Simulation summary

DFT-r2SCAN predicts that Ho₃InAs₄ [Pm3̄m] has a density of 7.82 g/cc, an energy relative to competing phases of 127 meV atom⁻¹ and an electronic density of states at the Fermi level N(E_F) of 0.19 per eV per atom.
DFT-r2SCAN gives K₂Li₂(SeO₃)(SeO₄) [P1] a density of 2.88 g/cc, an energy relative to competing phases of 45 meV atom⁻¹ and an atomization energy per atom of 3.86 eV per atom.
DFT-r2SCAN gives YZr₂Re [Fm3̄m] a density of 9.07 g/cc, an energy relative to competing phases of 296 meV atom⁻¹, an atomization energy per atom of 5.64 eV per atom and an electronic density of states at the Fermi level N(E_F) of 1.24 per eV per atom.
DFT-r2SCAN predicts that LiCu₄Br₅ [Imm2] has a density of 4.76 g/cc, an energy relative to competing phases of 42 meV atom⁻¹ and an atomization energy per atom of 2.99 eV per atom.
vdW-DF-cx gives alpha-stannous selenide [Pnma] a density of 6.26 g/cc and an energy relative to competing phases of -88 meV atom⁻¹. Measurements on it find a density of 6.18 g/cm³ (orthorhombic).
DFT-r2SCAN predicts that K₃RhGe [P2₁/m] has a density of 2.12 g/cc, an energy relative to competing phases of 17 meV atom⁻¹, an atomization energy per atom of 2.64 eV per atom and an electronic density of states at the Fermi level N(E_F) of 0.46 per eV per atom.
DFT-r2SCAN predicts that ScTcB₄ [Cmmm] has a density of 5.39 g/cc, an energy relative to competing phases of 54 meV atom⁻¹, an atomization energy per atom of 6.50 eV per atom and an electronic density of states at the Fermi level N(E_F) of 0.29 per eV per atom.
DFT-PBE gives NaSrSb [P6̄2m] a density of 3.98 g/cc, an energy relative to competing phases of -77 meV atom⁻¹ and an atomization energy per atom of 2.64 eV per atom.
DFT-r2SCAN predicts that Pt₂BeGa₂Si [R3m] has a density of 9.87 g/cc and an electronic density of states at the Fermi level N(E_F) of 0.345 per eV per atom.
r2SCAN+rVV10 predicts that ThPdBi [P6̄2m] has a density of 12.07 g/cc, an atomization energy per atom of 5.19 eV per atom and an electronic density of states at the Fermi level N(E_F) of 0.849 per eV per atom.
DFT-r2SCAN predicts that Li₆NiZn₂Ge₃ [Imm2] has a density of 4.64 g/cc, an energy relative to competing phases of 18 meV atom⁻¹, an atomization energy per atom of 2.76 eV per atom and an electronic density of states at the Fermi level N(E_F) of 0.24 per eV per atom.
r2SCAN+rVV10 predicts that Mg₂ScTaO₆ [R32] has a density of 5.56 g/cc, an energy relative to competing phases of 53 meV atom⁻¹ and an atomization energy per atom of 6.61 eV per atom.